First-principles data

Formula & Symmetry & Case & Theory & Remark & Result \\
\hline
cubic silicon & Fd-3m, #227 & Cu_i at the interstitial-type Frank partial, Burgers vector 1/3⟨111⟩, line along ⟨110⟩, fault plane (111), core structure: 5/7 ring, with every atom fourfold, one defect per 15.4 Å of line & r2SCAN & this method missed its lab check & binding energy to the dislocation (positive if they attract, Fermi level 0.16 eV above the valence band) 0.60 eV; binding energy to the dislocation (positive if they attract, Fermi level 0.42 eV above the valence band) 0.62 eV \\
cubic molybdenum & Im-3m, #229 & silicon replacing molybdenum at the pure screw (1/2)⟨111⟩ dislocation, slip vector 1/2⟨111⟩, line sense along ⟨111⟩, one defect per 8.1 Å of dislocation length & RPBE on PBEsol geometries & the same calculation in r2SCAN missed its lab check in other metals & binding energy to the dislocation (positive if they attract) 0.56 eV \\
GaN & P63mc & interstitial Cu at the threading edge (a-type) dislocation, Burgers vector 1/3⟨11-20⟩, line along [0001], glide plane (1-100), core structure: 5/7 ring, one defect per 10.4 Å of line & r2SCAN & this method missed its lab check in Si & binding energy to the dislocation (positive if they attract, Fermi level 1.14 eV above the valence band) 3.60 eV; binding energy to the dislocation (positive if they attract, Fermi level 1.99 eV above the valence band) 4.82 eV \\